W-doped rutile GeO$_2$ (P42/mnm) with 6.25% of the Ge sites substituted (2.2×10²¹ cm⁻³), q = 0 dopants in a periodic supercell, undoped-host r2SCAN lattice parameters, site symmetry D$_{2h}$, scalar-relativistic by LAK on r2SCAN geometries (remark: the same calculation in HSE06 missed its lab check; another form is close in energy, and other methods may prefer it; other states lie between the host-like edges) => calculated bandgap shift upon doping, measured between the host-like band edges 0.293 eV
heavily doped InAs (F-43m) with 3.12% substitution of As by P ([P] = 5.6×10²⁰ cm⁻³), non-SOC calculation, ordered array of charge-neutral dopants, undoped r2SCAN+rVV10 cell parameters by r²SCAN (remark: the same calculation in HSE06 missed its lab check) => calculated bandgap shift upon doping, measured between the host-like band edges 0.010 eV
Zn$_2$SnO$_4$ (P$_{4122}$) with 6.25% Si substitution for Zn (1.5×10²¹ cm⁻³), charge-neutral periodic doping, site bonded to 4 oxygen atoms, cell fixed to the undoped r2SCAN lattice, dopant site symmetry 2, no spin-orbit interaction by LAK on r2SCAN geometries (remark: the same calculation in HSE06 missed its lab check; another form is close in energy, and other methods may prefer it) => calculated bandgap shift upon doping, measured between the host-like band edges -0.132 eV
heavily doped InP (F-43m) with 3.12% substitution of In by Al ([Al] = 6.1×10²⁰ cm⁻³), non-SOC calculation, ordered array of charge-neutral dopants, undoped r2SCAN+rVV10 cell parameters by HSE06 on r2SCAN geometries (remark: this method missed its lab check) => calculated bandgap shift upon doping, measured between the host-like band edges 0.029 eV
heavily doped InP (F-43m) with 1.56% substitution of In by Y ([Y] = 3.1×10²⁰ cm⁻³), non-SOC calculation, ordered array of charge-neutral dopants, undoped r2SCAN+rVV10 cell parameters by LAK on r2SCAN geometries (remark: the same calculation in HSE06 missed its lab check) => calculated bandgap shift upon doping, measured between the host-like band edges 0.052 eV
GaN in the P63mc structure containing 6.1×10²⁰ scandium impurities per cubic centimeter on 1.39% of the gallium lattice positions, periodic dopants in the neutral charge state, lattice vectors of the r2SCAN-relaxed undoped host, spin-orbit effects omitted by r²SCAN (remark: the same calculation in HSE06 missed its lab check) => calculated bandgap shift upon doping, measured between the host-like band edges 0.058 eV
heavily doped BAs (F-43m) with 1.56% substitution of B by Mg ([Mg] = 5.7×10²⁰ cm⁻³), periodic dopants in the neutral charge state, lattice vectors of the r2SCAN-relaxed undoped host, spin-orbit effects omitted by TASK on r2SCAN geometries (remark: the same calculation in HSE06 missed its lab check) => calculated bandgap shift upon doping, measured between the host-like band edges -0.129 eV
Zn2SnO4 (P4122) with Zr on 25% of the Sn sites (3.1×10²¹ cm⁻³), periodic array of neutral dopants, at the undoped r2SCAN lattice, no spin-orbit coupling by TASK on r2SCAN geometries (remark: the same calculation in HSE06 missed its lab check) => calculated bandgap shift upon doping, measured between the host-like band edges 0.360 eV
Zn2SnO4 (P4122) with Cl on 1.56% of the O sites (7.7×10²⁰ cm⁻³), periodic array of neutral dopants, site beside 3 Zn and 1 Sn, at the undoped r2SCAN lattice, no spin-orbit coupling by r²SCAN (remark: the same calculation in HSE06 missed its lab check) => calculated bandgap shift upon doping, measured between the host-like band edges 0.017 eV
heavily doped InP (F-43m) with 1.56% substitution of In by Sc ([Sc] = 3.1×10²⁰ cm⁻³), non-SOC calculation, ordered array of charge-neutral dopants, undoped r2SCAN+rVV10 cell parameters by LAK on r2SCAN geometries (remark: the same calculation in HSE06 missed its lab check) => calculated bandgap shift upon doping, measured between the host-like band edges 0.058 eV
GaAlAs$_2$ (space group P-4m2) in which Si replaces 3.12% of the Ga atoms (3.4×10²⁰ cm⁻³), chemically ordered alloy, periodic neutral impurities, r2SCAN lattice of the undoped host, spin-orbit coupling neglected by r²SCAN (remark: the same calculation in HSE06 missed its lab check) => calculated bandgap shift upon doping, measured between the host-like band edges -0.047 eV
ZnO in the P63mc structure containing 5.9×10²⁰ lanthanum impurities per cubic centimeter on 1.39% of the zinc lattice positions, periodic dopants in the neutral charge state, lattice vectors of the r2SCAN-relaxed undoped host, spin-orbit effects omitted by LAK on r2SCAN geometries (remark: the same calculation in HSE06 missed its lab check) => calculated bandgap shift upon doping, measured between the host-like band edges 0.041 eV